| crystal | space group | case | functional | remark | electron affinity [eV] |
|---|---|---|---|---|---|
| YAlCO(11$\bar{2}$0) surface | R$\bar{3}$m | 6.9-Å-thick slab | r²SCAN+D3(BJ)-ATM | - | 1.8 |
| RbNaCdO$_{2}$ | - | (001)-oriented slab, thickness: approx. 7 Å, indexing: ordered cell, substitution: Cs for outermost Rb | HLE17 | - | 2.1 |
| In5PAsSb3 | Imm2 | (010) surface, 8.9 Å film | PBEsol | - | 4.1 |
| MgCdZn$_{4}$O$_{6}$(100) surface | C2/m | 13.0-Å-thick slab | r²SCAN | - | 4.3 |
| Na$_{2}$Li$_{2}$CaBi$_{2}$(11$\bar{2}$0) surface | R$\bar{3}$m | 12.3-Å-thick slab | r²SCAN+D3(BJ)-ATM | - | 2.9 |
| KRhTe$_{2}$(10$\bar{1}$0) surface | P$\bar{3}$m1 | 14.1-Å-thick slab | r²SCAN+D3(BJ) | - | 3.7 |
| SnZnS$_{2}$ | - | point defect Cu$_{Zn}$ in a sheet, sublattice concentration 1/8 | HSE12 | doubtful | 5.3 |
| TiGeTe$_{4}$ | - | point defect Te$_{Ti}^{0}$ in a sheet, 36-atom supercell | HSE06 | doubtful | 3.9 |
| SrCuBi(11$\bar{2}$0) surface | R3m | 6.9-Å-thick slab | HSE06 | - | 3.4 |
| Pb3Se2Te | P2/m | (110) surface, 3.8 Å film | mBEEF | - | 4.0 |
| KLiTlSb(11$\bar{2}$0) surface | R3m | 7.1-Å-thick slab | LDA | - | 3.5 |
| Mg$_{2}$Zn$_{3}$Se$_{5}$(100) surface | I$\bar{4}$m2 | 6.1-Å-thick slab | r²SCAN | - | 3.5 |
| InGaBP$_{3}$(010) surface | Cm | 3.7-Å-thick slab | LDA | - | 4.0 |
| LuH$_{2}$O$_{2}$Cl(010) surface | P2$_{1}$/m | 5.2-Å-thick slab | r²SCAN+D3(BJ)+SOC | - | 2.7 |
| CaZnPH | P63mc | (11-20) surface, 9.9 Å film | HSE06 | - | 2.6 |
| LaTl$_{5}$S$_{4}$(110) surface | C2/m | 8.1-Å-thick slab | HISS | - | 3.4 |